DFT results

KTi9Ta3C8O6 (P31m)
functional: r2SCAN
heat of formation: -1.72 eV atom⁻¹

NaAgCl2 (sodium silver chloride) (R-3m), (01-15)-oriented surface
functional: r2SCAN
surface energy γ: 0.33 J/m^2

skutterudite NiP3
functional: r2SCAN
D_calc: 4.25 g/cm³
formation energy with respect to competing phases: -6 meV per atom
E_coh per atom: 4.04 eV atom⁻¹
N(EF): 0.48 per eV per atom
measured: density 4.16 g/cm³ (pycnometry)

Y4GaTe3 (yttrium gallium telluride) (P2/c)
functional: r2SCAN
D_calc: 5.81 g/cm³
formation energy with respect to competing phases: -6 meV per atom
E_coh per atom: 4.68 eV atom⁻¹
N(EF): 0.31 per eV per atom

ZnScInSnO6 (R3)
functional: G₀W₀@r2SCAN (with r2SCAN's spin-orbit coupling added)
computed min. direct gap (G0W0, incl. SOC): 4.41 eV
computed G₀W₀+SOC gap difference Eg(direct) − Eg(fundamental): 0.03 eV

(110) chalcopyrite AgGaSe2 surface, slab: large
functional: the study of adsorption in HSE06+D4 (starting from r2SCAN's structures)
HSE06+D4 adsorption energy of hydrogen: 0.92 eV

YMg3N3 (yttrium magnesium nitride) (P63/mmc), (10-11)-oriented surface
functional: r2SCAN
remark: may be polar
surface energy γ: 1.79 J/m^2

Sc2ZrGe3 (scandium zirconium germanide) (Pnma), (230)-oriented surface
functional: r2SCAN
work function φ: 4.17 eV

SrPd3Be2 intermetallic (P6/mmm)
functional: r2SCAN
net spin moment: 0.00 μB per atom

olivine LiFeAsO4 (Pnma)
functional: r2SCAN+U
net spin moment: 0.00 μB per atom

Ca8Ge11MoO32 (C2)
functional: r2SCAN
heat of formation: -2.37 eV atom⁻¹

mitrofanovite Pt3Te4 (R-3m)
functional: r2SCAN+rVV10
net spin moment: 0.00 μB per atom

Mn3FeCo4 intermetallic (R-3m)
functional: r2SCAN
mean atomic volume: 11.5 A^3/atom

Hf2Zr3Nb3N8 (Im-3m)
functional: r2SCAN
D_calc: 9.27 g/cm³
formation energy with respect to competing phases: 111 meV per atom
E_coh per atom: 7.08 eV atom⁻¹
N(EF): 0.33 per eV per atom

2H-TaS2
functional: HSE06
computed lowest direct bandgap: 0.47 eV

Cs2VSe3 (cesium vanadium selenide) (C2/m)
functional: r2SCAN+rVV10
heat of formation: -1.28 eV atom⁻¹